trigonal BaLa₂Se₃ in P-3m1, trigonal was studied in HSE12, where its DOS within ~0.2 eV of EF equals 0.321 states/eV per atom.